Simulation summary

TiCl4 adsorbed on GaN(0001), with H on three in four of the top Ga atoms, associative (non-dissociative) adsorption at 0.95 nm⁻² | r²SCAN+rVV10 (remark: the slab has an unscreened polarization field; a bond of the surface opens) | shortest adsorbate–surface Cl–Ga distance 2.42 angstrom | shortest adsorbate–surface Ti–H distance 1.89 angstrom | largest Δd(Ti-Cl) on adsorption 0.227 angstrom